Formula & Space group & Method & Remark & Result \\
\hline
Mo$_{3}$MnGa$_{2}$C$_{2}$ & #156 & PET-OMat-S (machine-learned potential) & - & elastic stiffness constant C$_{44}$ 114.7 GPa; VRH Poisson's ratio 0.269; polycrystalline P-wave velocity 5.867 km/s; S-wave velocity of the polycrystalline material 3.299 km/s; Debye temperature (elastic) 466.4 K \\
C$_{2}$H$_{4}$N$_{2}$S$_{2}$ & #14 & rVV10 & - & average electron effective mass 1.34 m0 \\
Hg4SSe2Te & P4mm & DFT-PBEsol & without LO-TO splitting & top zone-centre optical mode 195 cm⁻¹ \\
Rb3TaSeTe3 & R3m & PET-OMat-S (machine-learned potential) & - & compression modulus 11 GPa \\